First-principles data

According to LDA, MoNb4N5 [P-6m2] has a volume of 10 A^3/atom. At the HSE06 level, HfV2Al4 [I4/mmm, No. 139] shows a volume of 15 A^3/atom. At the r2SCAN level, ordered SrCdSi0.5Ge0.5 [P4mm, No. 99] shows a volume of 26 A^3/atom. According to r2SCAN, RuRh2In [Fm-3m, No. 225] has a volume of 16 A^3/atom. At the HSE03 level, Rh2In3 [P-3m1, No. 164] (at 4 gigapascals) shows a volume of 19 A^3/atom. According to r²SCAN+D3(BJ), Sr2PdO4 [Cmmm, No. 65] has a volume of 17 A^3/atom. At the TM level, NbTi2InB [P4/mmm, No. 123] shows a volume of 16 A^3/atom. At the r²SCAN+D3(BJ) level, H [Pa-3, No. 205] (at 3 gigapascals) (remark: doubtful: two programs disagree under rVV10) shows a volume of 7 A^3/atom. According to PBEsol, Mg2Zn3S2Se3 [R3m] has a volume of 22 A^3/atom. At the HISS level, AgCuIn2Se4 [I-4, No. 82] shows a volume of 26 A^3/atom. According to r²SCAN+rVV10, Sn2Bi2STe4 [R3m, No. 160] has a volume of 32 A^3/atom. According to TM, ordered Ga0.6Al0.4As0.8Sb0.2 [R3m, No. 160] has a volume of 24 A^3/atom.